Calculated properties

Within optB88-vdW//rev-vdW-DF2, the reaction HfF4* + Si* → HfF3* + SiF* on Si-terminated HfSi(210) (axes b < c < a) (remark: this method puts whole depositions too far uphill) is found to have a ΔE_r (each adsorbed species calculated separately) of 1.01 eV.

Within DFT-r2SCAN, NbSi2 in P6222 (C40 structure, in shear on (0001) along [-12-10], other stresses relaxed) is found to have an E_strain at shear strain γ = 1.4% of 1.3 meV/atom, an E_strain at shear strain γ = 3.5% of 8.1 meV/atom, an E_strain at shear strain γ = 7% of 32.1 meV/atom, an E_strain at shear strain γ = 10.5% of 71.3 meV/atom, an E_strain at shear strain γ = 14% of 124.1 meV/atom and an E_strain at shear strain γ = 17.5% of 188.2 meV/atom.

The band of the Si-H stretch of SiH bonded to Ge and two Si (one mode per cell) at the reacting site after the step AsH3(g) → AsH2* + H* (at two bonded surface atoms (bare Ge and bare Ge)) on otherwise H-saturated Si(110) surface (1.3 nm² cell) was studied in DFT-PBEsol (remark: not checked against measurements; the product may have lower forms; rough, from few k-points), where its IR band intensity per simulation cell (sum over both field directions parallel to the surface) equals 85 km/mol.

A C atom (in C6H10; bonded to 2 H and 2 C; one of 2 alike) of reacted 3-hexyne (turned into C7H13 (with CH3 from the slab, on Si)) on amorphous SiO2 surface with OSiMe3 and OH densities of 2.1 and 2.1 nm⁻², respectively (coverage 0.69 per nm²) was studied in PBEsol ΔSCF on r²SCAN+rVV10 geometries (remark: not checked against measurements; one small patch, and a learned potential made the glass; the surface is metastable, as it has a lower form; other products may be lower), where its core-level C 1s binding-energy shift (relative to C bonded to 2 H and 2 C in gaseous hexyne) equals -1.70 eV.

an In vacancy near the interface of Al2O3 on cation-terminated In0.5Ga0.5As(001) (3.3 Å into the In0.5Ga0.5As from interface 2, the lower cation-terminated (001) face of In0.5Ga0.5As against Al2O3, at a site bonded to 4 As) was studied in HISS (remark: one site in one model; one charge is only metastable; the defect moves or rebonds away from this site; the same calculation in HSE06 missed its lab check), where its thermodynamic charge transition level ε(+2/+1) referenced to the In0.5Ga0.5As valence band maximum equals -0.33 eV.

A C atom (in CH3; bonded to 3 H, and to Si of the surface) of reacted AlMe2Cl (split into CH3AlCl (on Ge and Si) and CH3 (on Si)) on uncovered (100) face of Si0.5Ge0.5, reconstructed into asymmetric dimers with primitive (2×2) periodicity (coverage 0.82 per nm²) was studied in HSE06 ΔSCF on r²SCAN+rVV10 geometries (remark: not checked against measurements; one random arrangement of the alloy; other products may be lower), where its shift in C 1s binding energy from that of C bonded to 3 H and Al in gas-phase dimethylaluminum chloride (DMAC) equals -1.12 eV.

Within LAK on r²SCAN geometries, a Ga atom (bonded to 4 O; 3.99 Å from the defect) at an O vacancy holding two H (charge +2; as one H on metal and a hydroxyl; the missing O was bonded to 2 In and 2 Zn; nearest metals In at 2.1 Å, In at 2.2 Å, Zn at 2.6 Å, Zn at 3.1 Å and Zn at 3.2 Å) in amorphous oxide with a metal composition of In:Ga:Zn = 2:1:3 (remark: such values missed their lab check; a learned potential made the glass) is found to have a ⁷¹Ga quadrupole coupling constant (C_Q) of -15.6 MHz.

Within DFT-r2SCAN, the Ti–vacancy complex (Ti_Hf–Vac_O) in baddeleyite-type hafnium dioxide (on the O site with 3 Hf neighbours at a mean 2.08 Å, net spin 2 μB at charge 0 and 1 μB at charge -1, in a metastable form at charge -1) (remark: the spin is unsure; the host also self-traps holes; such barriers missed their lab check, and real ones can be far lower) is found to have a classical hole trapping barrier from configuration-coordinate potential energy curves, defect charge -1 before capture of 2.11 eV and a Marcus activation energy for hole capture by the defect in charge state -1 of 2.34 eV.

Within PBEsol on HSE06 geometries, interstitial H (charge -1; 1.0 Å into the Si from the interface; nearest its centre are H at 0.0 Å, Si at 1.5 Å and N at 2.2 Å) in a stack of Si3N4 on (001)-oriented Si (remark: atoms' shifts narrowly missed their lab check; one small model of the interface) is found to have an initial-state N 1s binding energy shift due to the defect, for a single atom 3.4 Å from the defect centre of -0.12 eV, an initial-state N 1s binding energy shift due to the defect, for a single atom 3.6 Å from the defect centre of -0.32 eV and an initial-state Si 2p binding energy shift due to the defect, for a single atom 3.7 Å from the defect centre of -0.17 eV.

Within DFT-r2SCAN, Hf on La's site next to interstitial H in hexagonal La2O3 in P-3m1 (charge 0, at a 4-fold site of O, Cs symmetry, local vibrational mode: the 5th highest of 5, mostly of atoms other than the defect's H) (remark: its lab check passed, but had no case like this; may lie within the host's longitudinal optical band) is found to have a harmonic wavenumber of 559 cm-1.

CHCCHCO adsorbed on Rh(100) was studied in rev-vdW-DF2, where its shortest adsorbate-to-substrate C–Rh bond distance equals 1.99 Å, its C–H bond length in the adsorbate equals 1.10 Å, its maximum C-C bond length within the adsorbate equals 1.50 Å and its C–O bond length in the adsorbate equals 1.23 Å.

An In atom (bonded to 6 O; 3.55 Å from the defect) at an O vacancy holding two H (charge 0; as two H on metals; the missing O was bonded to 2 In and 2 Zn; nearest metals Zn at 2.0 Å, In at 2.1 Å, Zn at 2.5 Å, In at 2.7 Å and In at 3.4 Å) in amorphous In-Zn-O with In:Zn = 1:1 was studied in LAK on r²SCAN geometries (remark: such values missed their lab check, which had only other elements; a learned potential made the glass; the structure isn't a minimum in HSE06), where its nuclear quadrupole interaction constant C_Q(¹¹⁵In) equals -103 MHz.

Within HISS, an N vacancy with added O near the interface of SiO2 on Si3N4 (1.1 Å into the amorphous SiO2 from interface 1) (remark: one site in one model; the defect moves or rebonds away from this site; its rebonding leaves an atom further out short of a bond; not checked against measurements) is found to have a ΔE_pass relative to O2 molecules, E_F at mid-gap of a-Si3N4 (negative = exothermic) of -4.23 eV and a passivation reaction energy (negative if exothermic) from H2O, releasing H2, Fermi level at mid-gap of amorphous Si3N4 of -1.48 eV.

Within HSE06-D3(BJ)//r²SCAN+rVV10, the reaction GeH3SiH3(g) → GeH3* + SiH3* (dissociative adsorption) at the two atoms of one dimer (bare Ge and bare Ge) on otherwise H-covered Ge(001) with a (2×1) reconstruction (2.56 nm² cell) (remark: r2SCAN+rVV10 missed its lab check on barriers) is found to have an E_a (relative to the adsorbed state) of 0.47 eV, an E_TS − E(separated reactants) of -0.26 eV, a reverse reaction barrier of 2.07 eV and an energetic span δE, max(E_j − E_i) with state j after state i of 0.47 eV.

Within PBE0-D3(BJ)//ωB97X-D3(BJ), the gas-phase dissociative ionization e⁻ + Hf(NHtBu)(OMe)3 → Hf(OMe)3 + NHtBu⁺ (rearranged) + 2 e⁻ (remark: not checked against measurements) is found to have a thermodynamic energy threshold E_thr at 0 K of 9.10 eV.

CdSe:Al (wurtzite, P6₃mc) with Al replacing 2.78% of the Cd atoms (4.9×10²⁰ cm⁻³) (periodic array of neutral dopants, at the undoped r2SCAN+rVV10 lattice, no spin-orbit coupling) was studied in DFT-r2SCAN (remark: the same calculation in HSE06 missed its lab check), where its E_F − E_VBM equals 2.183 eV, its optical band gap widening equals 1.207 eV, its conduction-electron optical mass m_opt equals 0.335 m_0 and its bare plasma energy equals 1.42 eV.

Within DFT-r2SCAN, an Y-on-Rh substitution in rhodium monosilicide (RhSi) in Pnma, No. 62 (remark: not checked against measurements; may not be converged with the cell's size) is found to have a solution energy of Y relative to bulk Y and bulk Rh of 2.77 eV.

Within r²SCAN on PBEsol geometries, randomly distributed Ag_Ru substitutional defects in ruthenium metal (Ru) in P6_3/mmc, No. 194 (6.2 per 100 lattice sites) is found to have a DOS at E_F of 0.80 states/(eV atom).

the bond-breaking step HCOOH* → COOH* + H* on chlorine-precovered iridium (111), 7.8 Cl nm⁻² (1.03 nm² cell) was studied in RPBE//rev-vdW-DF2 (remark: the layer rearranges into a higher form than its reference, and a lower one may exist; the search may have missed a lower arrangement of the layer), where its forward barrier E_a,fwd, referenced to the adsorbed reactant equals 1.42 eV, its E_a,rev (from separately adsorbed products) equals 0.84 eV and its transition-state energy relative to the gas-phase reactant equals 1.48 eV.

Within DD-r²SCAN, the F–Sc complex (F_N–Sc_Ga) in wurtzite gallium(III) nitride (net spin 0 μB at charge +2 and 1 μB at charge +1) (remark: one charge is never the lowest (negative U); one vibration describes it poorly; from an extrapolated curve; such barriers missed their lab check, and real ones can be far lower) is found to have a classical barrier to electron trapping by the defect in charge state +2, from configuration-coordinate curves of 0.10 eV, a Marcus electron-capture barrier, q = +2 of 0.09 eV and a Marcus activation energy for hole capture by the defect in charge state +1 of 0.33 eV.

an extra C atom in amorphous MoN (mean over cells, without zero-point energy) was studied in DFT-r2SCAN (remark: not checked against measurements; the glass itself settled at a saddle, which makes this unsure; leaves out a cell with no converged saddle; for H in metallic glasses such barriers are mostly above the measured ones; a learned potential made the glass), where its E_P per atom, from diamond equals 3.15 eV.

An ordered monolayer of the carboxylic acid C8H8O2 (R-COOH → RCOO* + ½ H2, R = benzyl) on pristine W(110) was studied in optB88-vdW on rev-vdW-DF2 geometries (remark: this kind of calculation missed its lab check; at one density or more, a carboxylate has bent over, and binds through its carbon too), where its most favourable monolayer density in terms of energy per molecule (of 3.54, 4.04 and 4.72) equals 3.54 molecules/nm².

Within r²SCAN + a Boltzmann size-effect model, Au3Hf in Pmmn, No. 59 ((001) top surface, current in that plane and perpendicular to [100], single crystal with fully diffuse surfaces, with the a axis shorter than b) (remark: not checked against measurements; its bulk resistivity comes from a calculation that missed its lab check) is found to have a thin-film resistivity at 295 K and 5 nm thickness of 19.5 uOhm cm, a thin-film resistivity at 295 K and 10 nm thickness of 16.9 uOhm cm and a thin-film resistivity at 295 K and 20 nm thickness of 15.6 uOhm cm.

the reaction Ti(N(CH3)2)3(Cp)* → Ti(N(CH3)2)3* + (Cp)* on Si/Ti-terminated C54-TiSi2(131) (axes a < b < c) was studied in harmonic transition-state theory on r²SCAN+rVV10//rev-vdW-DF2 (remark: the same calculation in rev-vdW-DF2 missed its lab check on barriers), where its log10 of the reverse rate constant in s⁻¹ at 300 °C, per site at unit coverages equals -13.7 and its log10 of the probability of reaction per surface impingement from the gas at 300 °C equals 0.0.